DFT results

- MgHfZnGa in Pmmm, +1.5% biaxial strain in the (010) plane: r2SCAN meta-GGA average DOS within approximately ±0.2 eV of the Fermi level 0.314 states/eV per atom, average Fermi velocity 6.575 10⁵ m/s, E(ε) − E(0) 4.308 meV per atom, mean in-plane stress σ∥ (positive = tensile) 2.588 GPa
- TiAg₂In in F4̄3m: rMS-RPBEl average DOS within approximately ±0.2 eV of the Fermi level 0.612 states/eV per atom, average Fermi velocity 3.218 10⁵ m/s
- Ba₂AgCuAs₂ in P6̄m2: MS2 average DOS within approximately ±0.2 eV of the Fermi level 0.073 states/eV per atom
- YScAgIn in F4̄3m: WC average DOS within approximately ±0.2 eV of the Fermi level 0.944 states/eV per atom, average Fermi velocity 2.144 10⁵ m/s
- Zr₅Ru₃ in P4/mmm: r2SCAN meta-GGA average DOS within approximately ±0.2 eV of the Fermi level 0.652 states/eV per atom
- hexagonal niobium diboride: HSE06 hybrid DFT average DOS within approximately ±0.2 eV of the Fermi level 0.283 states/eV per atom, average Fermi velocity 9.850 10⁵ m/s
- Hf6NiPt in Pm-3: r2SCAN meta-GGA average DOS within approximately ±0.2 eV of the Fermi level 1.085 states/eV per atom
- Ti3Nb3Si4 in Amm2: HISS average DOS within approximately ±0.2 eV of the Fermi level 0.250 states/eV per atom
- TiV2 in I4/mmm: N12 average DOS within approximately ±0.2 eV of the Fermi level 1.782 states/eV per atom, average Fermi velocity 2.616 10⁵ m/s, direction-averaged ωp 5.447 eV, bare in-plane plasma frequency ωp,ab 5.868 eV, Drude ħω_p (c-axis component) 4.490 eV, orientationally averaged ρλ figure of merit 5.031 10⁻¹⁶ Ω m²
- Heusler ScPd₂In in Fm3̄m: HISS average DOS within approximately ±0.2 eV of the Fermi level 0.368 states/eV per atom, average Fermi velocity 8.781 10⁵ m/s
- Sc2TiInO in P4/mmm: DFT-LDA average DOS within approximately ±0.2 eV of the Fermi level 0.840 states/eV per atom, maximum atom-resolved spin moment 0.000 Bohr magnetons
- ZrNi₂Si₂ in I4/mmm: DFT-LDA average DOS within approximately ±0.2 eV of the Fermi level 0.563 states/eV per atom
- Cd2Fe3Si in R-3m: r²SCAN+SOC average DOS within approximately ±0.2 eV of the Fermi level 0.589 states/eV per atom, maximum atom-resolved spin moment 2.631 Bohr magnetons, largest orbital moment magnitude on any atom 0.049 Bohr magnetons
- CoNiAg₄ in P4/mmm, on the lattice of CoNiCu4: TM average DOS within approximately ±0.2 eV of the Fermi level 0.461 states/eV per atom, spin polarization near the Fermi level -31.38 %, maximum atom-resolved spin moment 1.510 Bohr magnetons
- PdAuSn₄ in P4/mmm: SCAN average DOS within approximately ±0.2 eV of the Fermi level 0.343 states/eV per atom
- MgCu₃B in Pm3̄m, on the lattice of MgNi3B: vdW-DF3-opt1 average DOS within approximately ±0.2 eV of the Fermi level 0.300 states/eV per atom
- ZnIn2 in Cmmm, on the lattice of MgIn2: vdW-DF3-opt1 average DOS within approximately ±0.2 eV of the Fermi level 0.443 states/eV per atom
- BaSrAg₂Ga₂ in P3̄m1: GGA-PBEsol average DOS within approximately ±0.2 eV of the Fermi level 0.863 states/eV per atom, GH 12.83 GPa, Hill-averaged Young's modulus 34.93 GPa, elastic stiffness constant C11 73.94 GPa, elastic stiffness constant C12 42.79 GPa, elastic stiffness constant C13 34.29 GPa
- Co₂HfGa in P4/mmm, +1.5% biaxial strain in the (001) plane: BLYP average DOS within approximately ±0.2 eV of the Fermi level 0.893 states/eV per atom, average Fermi velocity 2.439 10⁵ m/s
- Ti₆AgSn₂ in P6̄2m: GGA-PBEsol average DOS within approximately ±0.2 eV of the Fermi level 1.030 states/eV per atom, GH 45.73 GPa, Hill-averaged Young's modulus 122.1 GPa, elastic stiffness constant C11 184.3 GPa, elastic stiffness constant C12 105.6 GPa, elastic stiffness constant C13 102.6 GPa
- ZrMo₅Ge₂ in P4̄m2: r²SCAN+SOC average DOS within approximately ±0.2 eV of the Fermi level 0.460 states/eV per atom
- RePt₃ in I4/mmm: optB86b-vdW average DOS within approximately ±0.2 eV of the Fermi level 0.685 states/eV per atom, average Fermi velocity 5.033 10⁵ m/s
- Ti₃WPt₂ in P4/mmm: WC average DOS within approximately ±0.2 eV of the Fermi level 0.952 states/eV per atom
- MoNb₂CN₂ in I4/mmm: GGA-PBEsol average DOS within approximately ±0.2 eV of the Fermi level 0.502 states/eV per atom